Crystal	Symmetry	Functional	Result
Ir3Te4S2	C2/m	DFT (r2SCAN)	nearest neighbours (Ir–S) 2.44 Å; nearest neighbours (Ir–Te) 2.59 Å
Mg2Rh3	C2/m	DFT (r2SCAN)	nearest neighbours (Rh–Rh) 2.41 Å; nearest neighbours (Mg–Rh) 2.73 Å